{"formula": "HfZrCSi", "sg": "Pm", "xc": "SevenNet-l3i5 (machine-learned potential)", "volume [A^3/atom]": 15.4}
{"formula": "Rb2Pt3Se2S2", "sg": "Cmmm", "case": "2/2 SL", "xc": "PET-OMat-S (machine-learned potential)", "volume [A^3/atom]": 27.9}
{"formula": "MoWFe6", "sg": "Amm2", "case": "1 + 1 superlattice", "xc": "DFT (r2SCAN)", "remark": "doubtful", "volume [A^3/atom]": 12.6}
{"formula": "CsRbCaMgSb2", "sg": "Pmm2", "case": "1/1 SL", "xc": "hybrid DFT (HSE06)", "volume [A^3/atom]": 39.0}